{"formula": "cubic In₂O₃", "case": "Mo_In–Al_In complex, charge +1, spin 1, on the In site with 6 O at a mean 2.18 Å and the In site with 6 O at a mean 2.19 Å, about C1 symmetry, nucleus: In with 6 O at 2.13 to 2.28 Å, 3.31 Å from the atom with the most spin", "xc": "HSE", "remark": "the isotropic part lacks core polarization", "Fermi contact hyperfine parameter a of ¹¹⁵In [MHz]": 87.6, "anisotropic ¹¹⁵In hyperfine interaction constant b (A∥ = a + 2b) [MHz]": 1.13}
{"formula": "In1 P1", "case": "V_P–Sn_In complex, charge +1, spin 1/2, about Cs symmetry, nucleus: In with 3 P at 2.55 to 2.58 Å, with the most spin, mean of 2 alike", "xc": "DD-PBE0 on HSE06 geometries", "remark": "this charge is never the stable one; the isotropic part lacks core polarization", "Fermi contact hyperfine parameter a of ¹¹⁵In [MHz]": 793, "anisotropic ¹¹⁵In hyperfine interaction constant b (A∥ = a + 2b) [MHz]": 46.3}